{"formula": "hydrogenated amorphous silicon carbonitride (a-SiCN:H, 39 at.% H, Si36N22C28H54 cell)", "case": "reaction Si-N + H2S → Si-SH + H-N of one molecule with one Si-N bond, one site selected as typical, initial bond length 1.75 Å, attacked Si linked to 1 N and 3 C, leaving-group N to 3 Si at 119° and 143° to the bond being broken", "xc": "transition-state theory on r2SCAN+rVV10", "remark": "not checked against measurements; the glass is a bond-switching model; no tunnelling or back reaction", "pre-exponential factor including the ZPE term at 25 °C (log10 of the value in s⁻¹)": 13.2, "base-10 logarithm of the unimolecular rate constant in s⁻¹ for reaction of the pre-reactive complex at 400 °C": -4.0, "reaction rate per bond at 400 °C in equilibrium with a gas reservoir at 1 bar (log10 of the value in s⁻¹)": -10.4, "pre-exponential factor including the ZPE term at 400 °C (log10 of the value in s⁻¹)": 12.5, "base-10 logarithm of the unimolecular rate constant in s⁻¹ for reaction of the pre-reactive complex at 900 °C": 2.8, "reaction rate per bond at 900 °C in equilibrium with a gas reservoir at 1 bar (log10 of the value in s⁻¹)": -3.8}